First-principles data

[DFT (PBE)] CoCd5O6 (P3m1): formation energy = -0.94 eV/atom
[MACE-MPA-0 (machine-learned potential)] Mn2PCl (P-6m2, no. 187): formation energy = -0.40 eV/atom
[MACE-MPA-0+D3(BJ) (machine-learned potential)] ordered Ge0.75Sn0.25O2 (C2/m, no. 12): formation energy = -1.87 eV/atom
[DFT (PBE)] ordered SrCo2As0.5Sb1.5 (Amm2, no. 38): formation energy = -0.42 eV/atom
[SevenNet-0 (machine-learned potential)] YZnTlC2 (P-4m2, no. 115): formation energy = 0.75 eV/atom
[PET-MAD-S 1.6 (machine-learned potential)] Na2LiSc3S6 (P2/m, no. 10): formation energy = -1.88 eV/atom
[PBE+D3(BJ)] HfPtS4 (P2/m): formation energy = -0.99 eV/atom
[PBEsol+D3(BJ)] In2SeS (R3m): formation energy = -0.54 eV/atom
[DFT (r2SCAN)] HfVO4 (Pc, no. 7) (remark: doubtful: it includes the strain energy of another functional's geometry): formation energy = -3.25 eV/atom
[MACE-MPA-0 (machine-learned potential)] ordered Mg2Hf0.5Zr0.5O4 (C2/m, no. 12): formation energy = -3.12 eV/atom
[rev-vdW-DF2] MgSnO2 (P4mm): formation energy = -1.96 eV/atom
[DFT (PBEsol)] Cd3Cu3P4 (P-42m, no. 111) (remark: doubtful: it includes the strain energy of another functional's geometry): formation energy = 0.18 eV/atom